Simulation summary

When Ge<sub>5</sub>N<sub>8</sub>Si (R-3m, rhombohedral) is calculated with PBEsol, the bulk modulus B<sub>0</sub> is 244 GPa. We ran MACE-MPA-0 (machine-learned potential) on Ba<sub>2</sub>O<sub>18</sub>PbV<sub>6</sub> (C222, orthorhombic) and found that its G<sub>Hill</sub> is 17.95 GPa, its Hill-averaged Young's modulus is 47.85 GPa, its max. Γ phonon freq. (computed cell) is 955.2 cm-1, its Hill-averaged Poisson ratio is 0.333, its longitudinal wave velocity of the polycrystalline aggregate is 4.207 km s⁻¹ and its transverse acoustic velocity v<sub>T</sub> in polycrystalline form is 2.104 km s⁻¹. We ran SOGGA on LiLu<sub>2</sub>O<sub>6</sub>Ru (P2<sub>1</sub>/c, monoclinic) (remark: doubtful: it includes the strain energy of another functional's geometry) and found that its enthalpy of formation is -2.4 eV atom⁻¹. When cubic antiperovskite Mg<sub>3</sub>NP is calculated with r2SCAN, the enthalpy of formation is -0.9 eV atom⁻¹. When Sn<sub>2</sub>Sr (P-3m1, trigonal) is calculated with HSE06, the calculated band-gap energy is 0.0 eV. We ran PBEsol on MgRuIrAl (F-43m) and found that its calculated band-gap energy is 0.0 eV. When CdInAsS (R3m) (+0.75% uniaxial strain along [0001]) is calculated with HSE06, the calculated band-gap energy is 0.8 eV. We ran r2SCAN+D3(BJ) on AuCs<sub>2</sub>F<sub>6</sub>Li (I4/mmm, tetragonal) (shear strain of +6.75% between the [110] and [001] directions) and found that its strain energy per atom is 4.650 meV/atom and its shear component of the stress tensor is 1.303 GPa.